| compound | symmetry | system | theory | result |
|---|---|---|---|---|
| Nb2VN3 | P-6m2 | - | r2SCAN | lattice parameter a 2.893 angstrom; unit cell dimension c 16.79 angstrom; crystal density 7.609 g/cm³; mean nearest-neighbour (NN) spacing 2.170 angstrom |
| Sc-Nb compound ScNb3 | P2/m | uniaxial strain ∥ [100]: -1% | PBEsol | lattice parameter a 2.816 angstrom; cell length b 4.678 angstrom; unit cell dimension c 5.629 angstrom; crystal density 7.341 g/cm³; mean nearest-neighbour (NN) spacing 2.814 angstrom; minimum distance from Nb to its nearest neighbors 2.814 angstrom |
| aluminum scandium tantalum oxide AlScTa2O8 | P2 | under 8 GPa | PBEsol | lattice parameter a 4.612 angstrom; cell length b 5.502 angstrom; unit cell dimension c 4.935 angstrom; crystal density 7.451 g/cm³; mean nearest-neighbour (NN) spacing 1.910 angstrom; minimum distance from Al to its nearest neighbors 1.885 angstrom |
| Mn-Pt-Ni compound MnPtNi2 | Pmm2 | (010)-plane biaxial strain: -2.4% | PBE | lattice parameter a 3.592 angstrom; cell length b 3.833 angstrom; unit cell dimension c 7.208 angstrom; crystal density 12.30 g/cm³; mean nearest-neighbour (NN) spacing 2.493 angstrom; minimum distance from Pt to its nearest neighbors 2.547 angstrom |
| zinc germanium nitride (ZnGeN2) | R3m | (0001)-plane biaxial strain: -1.6% | PBEsol | lattice parameter a 3.132 angstrom; unit cell dimension c 15.89 angstrom; crystal density 6.124 g/cm³; mean nearest-neighbour (NN) spacing 1.861 angstrom; minimum distance from N to its nearest neighbors 1.773 angstrom; largest N–ligand distance in the first coordination shell 2.075 angstrom |
| Cr1 Ge2 Mo1 S2 | P2/m | (001)-plane biaxial strain: +3% | PBEsol | lattice parameter a 6.225 angstrom; cell length b 2.904 angstrom; unit cell dimension c 5.884 angstrom; crystal density 5.644 g/cm³; mean nearest-neighbour (NN) spacing 2.371 angstrom; minimum distance from S to its nearest neighbors 2.235 angstrom |
| NbW3S8 | Pmm2 | -2.4% uniaxial strain along [001] | PBE+D3(BJ) | lattice parameter a 3.209 angstrom; cell length b 12.01 angstrom; unit cell dimension c 5.400 angstrom; crystal density 7.189 g/cm³; mean nearest-neighbour (NN) spacing 2.400 angstrom; minimum distance from S to its nearest neighbors 2.390 angstrom |
| chalcopyrite In0.5Ga0.5P | - | (001)-plane biaxial strain: -3% | PBEsol | lattice parameter a 5.497 angstrom; unit cell dimension c 11.58 angstrom; crystal density 4.678 g/cm³; mean nearest-neighbour (NN) spacing 2.384 angstrom; minimum distance from Ga to its nearest neighbors 2.341 angstrom; largest Ga–ligand distance in the first coordination shell 2.342 angstrom |